## La3Ni3Si2 (Pnma)
r²SCAN results
partial DOS of La 5d states at EF per eV and La atom: 0.77
partial DOS of La 4f states at EF per eV and La atom: 0.086
partial DOS of Ni 3d states at EF per eV and Ni atom: 0.32
partial DOS of Si 3p states at EF per eV and Si atom: 0.29

## MgSi (P21/m)
r²SCAN results
partial DOS of Si 3p states at EF per eV and Si atom: 0.23